DFT results

Compound, Theory, d_min(adatom–Mo) at the saddle point of the lowest-energy hopping path [Å], zTS − z_top(clean) for the lowest-barrier hop [Å], Atoms-in-molecules (AIM) charge at the saddle point of the minimum-barrier hop [e], Magnitude of the adatom's Hirshfeld spin moment at the transition state of the lowest-barrier hop [Bohr magnetons]
a single Ti adatom on Mo(110), r2SCAN+rVV10, 2.47, 1.98, 0.77, 1.19